Crystal & Theory & Remark & H(products) − H(reactants) at 298 K [kJ/mol] \\
\hline
ligand-exchange pathway from WF6 + SiH2I2 to WF5I + SiH2FI in the gas phase & r2SCAN-D4//ωB97X-D3(BJ) & not checked against measurements & 2.9 \\
MoO2I2 + Si2H6 → MoO(SiH3O)(SiH3)I2 (addition, gas phase) & PBE0-D3(BJ)//ωB97X-D3(BJ) & not checked against measurements & -69.5 \\